Simulation summary

| Crystal | Symmetry | System | Functional | Remark | Result |
|---|---|---|---|---|---|
| HfSn2PtS8 | C2/m | +3% biaxial strain in the (100) plane | DFT-r2SCAN | - | energy relative to the unstrained structure 8.558 meV atom⁻¹; half-trace of the in-plane stress tensor (compression negative) 1.899 GPa |
| AgAl | P213 | - | DFT-HSE06 | - | D(E) averaged from about 0.2 eV below to about 0.2 eV above E_F 0.216 states/eV per atom |
| MgHg2Zn3O6 | P3m1 | - | r2SCANh | - | V/N 13.3 Å³/atom |
| CuZn2Ga | Pmm2 | - | DFT (LDA) | - | V/N 13.3 Å³/atom |
| Bi4As2Se3O | Cm | - | DFT-PBEsol | - | frequency of the lowest Γ-point optical mode (negative values denote imaginary frequencies) 12.09 1/cm |
| Li2ZnGeTe4 | I-42m | - | MACE-MPA-0 (machine-learned potential) | - | frequency of the lowest Γ-point optical mode (negative values denote imaginary frequencies) 46.34 1/cm |
| Rb2CdGeSe4 | I-42m | - | DFT-r2SCAN | - | enthalpy of formation -0.96 eV/atom |
| Ti2Ir2BiSb | P-4m2 | - | DFT-HSE06 | - | enthalpy of formation -0.85 eV/atom |
| Ga4NP2As | I-42m | - | r2SCANh | - | calculated energy band gap 1.64 eV |
| TaAl2 | Cmmm | - | DFT-r2SCAN | without LO-TO splitting | highest-frequency Γ mode without LO–TO splitting 373 1/cm |
| Cr2MoRh6Pt3 | C2/m | - | DFT-r2SCAN | - | magnetization M 0.41 Bohr magnetons per atom |
| ordered Ge0.5Si0.5O2 | Cmmm | at 3 GPa | DFT-r2SCAN | - | a 6.023 Å; length of lattice vector b 6.085 Å; length of lattice vector c 2.770 Å; ρ 5.388 g/cc; mean nearest-neighbour distance 1.797 Å; min. Si–1NN distance 1.784 Å |